Computed values

Hf(OtBu)4 adsorbed on Ru(0001), with a quarter layer of O in hcp hollows (2×2), coverage 0.57 per nm², intact / vdW-DF2 (remark: not checked against measurements; a bond of the surface opens) / adsorption energy, defined as E(adsorbate/surface) − E(surface) − E(free adsorbate): -0.65 eV
HfCl4 adsorbed on the α-quartz SiO2 (0001) surface (9.7 geminal silanols nm⁻²), coverage 0.70 per nm², intact / RPBE-D3//r²SCAN+rVV10 (remark: the same calculation in r2SCAN+rVV10 missed its lab check) / adsorption energy, defined as E(adsorbate/surface) − E(surface) − E(free adsorbate): -0.69 eV
AlMe2Cl adsorbed on Si(100)-(2×1), with one OH and one H on each dimer, and every OH on the same side of the row, coverage 0.85 per nm², intact / r²SCAN+rVV10 (remark: not checked against measurements; counts from the monomer, though the vapour can be largely dimers) / adsorption energy, defined as E(adsorbate/surface) − E(surface) − E(free adsorbate): -1.62 eV
atomic H adsorbed on bare θ-TaN(0001), ending in Ta, coverage 1.12 per nm² / rev-vdW-DF2 (remark: the same calculation in r2SCAN+rVV10 missed its lab check; the surface is metastable, as it has a lower form) / adsorption energy, defined as E(adsorbate/surface) − E(surface) − E(free adsorbate): -3.73 eV / adsorption energy per half H2 molecule consumed, free H2 as reference: -1.30 eV
N2 on NH/Ir(111) at a precoverage of 3.9 NH/nm², 1.03 nm² cell / optB88-vdW//rev-vdW-DF2 (remark: the same calculation in rev-vdW-DF2 missed its lab check on clean surfaces; the layer rearranges into a lower form than its reference; the search may have missed a lower arrangement of the layer) / energy of adsorption (negative = exothermic): -0.56 eV / weakening of adsorption relative to the clean surface (positive if weaker): 0.04 eV
Si2H6 adsorbed on Si-terminated CoSi2(111) precovered with 3.6 CO per nm², 1.12 nm² cell / optB88-vdW//rev-vdW-DF2 (remark: the same calculation in rev-vdW-DF2 missed its lab check on clean surfaces) / energy of adsorption (negative = exothermic): -0.51 eV / weakening of adsorption relative to the clean surface (positive if weaker): -0.08 eV
H2O/α-Al2O3(1-102) (clean surface), coverage 0.82 per nm², intact / ωB97M-V//r²SCAN+rVV10 / adsorption energy, defined as E(adsorbate/surface) − E(surface) − E(free adsorbate): -1.54 eV
CH3Cl adsorbed on Mo(110) / rev-vdW-DF2 (remark: this method missed its lab check) / energy of adsorption (negative = exothermic): -0.71 eV / formation energy w.r.t. CH4(g) + HCl(g) + H2(g): 0.14 eV
CH3NCO adsorbed on Cu(111) / optB88-vdW//rev-vdW-DF2 (remark: the same calculation in rev-vdW-DF2 missed its lab check) / energy of adsorption (negative = exothermic): -0.42 eV / ΔE_form (ref. CH4(g), NH3(g), H2O(g), H2(g)): 3.16 eV
AlEt3 adsorbed on hydroxylated monoclinic HfO2(-111), with 2.3 terminal OH, 2.3 bridging OH and 2.3 H2O per nm², coverage 0.76 per nm², intact / rev-vdW-DF2//r²SCAN+rVV10 (remark: not checked against measurements; counts from the monomer, though the vapour can be largely dimers; a bond of the surface opens) / adsorption energy, defined as E(adsorbate/surface) − E(surface) − E(free adsorbate): -1.52 eV
H2 adsorbed on the Al/Sc-terminated (111) surface of Al3Sc precovered with Al at 13.8 nm⁻², 1.16 nm² cell / r²SCAN+rVV10//rev-vdW-DF2 (remark: the same calculation in rev-vdW-DF2 missed its lab check on clean surfaces) / energy of adsorption (negative = exothermic): -0.04 eV
benzaldehyde adsorbed on bare W(110), coverage 0.88 per nm², intact / rev-vdW-DF2 (remark: the same calculation in r2SCAN+rVV10 missed its lab check) / adsorption energy, defined as E(adsorbate/surface) − E(surface) − E(free adsorbate): -4.27 eV
ZnMe2 adsorbed on hydroxylated β-Ga2O3(010), with 5.8 terminal OH and 5.8 bridging OH per nm², coverage 0.73 per nm², intact / HSE06-D3//r²SCAN+rVV10 (remark: not checked against measurements; at best metastable, as a reacted form is lower in r2SCAN+rVV10) / adsorption energy, defined as E(adsorbate/surface) − E(surface) − E(free adsorbate): -0.74 eV
CHF3 at the β-Si3N4(0001) surface with F and NH densities of 6.0 and 6.0 per nm², coverage 0.67 per nm², intact / r²SCAN+rVV10 (remark: not checked against measurements) / adsorption energy, defined as E(adsorbate/surface) − E(surface) − E(free adsorbate): -0.35 eV
dicobalt hexacarbonyl tert-butylacetylene adsorbed on bare MgO(100), coverage 0.71 per nm², intact / r²SCAN+rVV10 (remark: not checked against measurements) / adsorption energy, defined as E(adsorbate/surface) − E(surface) − E(free adsorbate): -1.04 eV
atomic Cl adsorbed on TiN(111), with a full layer of NH in the places of the next N, coverage 1.08 per nm² / RPA@PBEsol//r²SCAN+rVV10 (remark: not checked against measurements; an idealized termination) / adsorption energy, defined as E(adsorbate/surface) − E(surface) − E(free adsorbate): -2.31 eV